First-principles data

Compound; Space group; Functional; Remark; Energy relative to the composition-weighted average of Sn3SSe5 and Sn3STe5 in their R3 forms [meV/atom]
Sn3STe3Se2; P1, #1; LDA; doubtful: it includes the strain energy of another functional's geometry; 23.14